Crystal & Space group & Method & Formation energy [eV per atom] \\
\hline
In5GaN5As & P3m1 & MACE-MPA-0 (machine-learned potential) & 0.1 \\
HgTlInSnBr4 & Cm & DFT-r2SCAN & -0.8 \\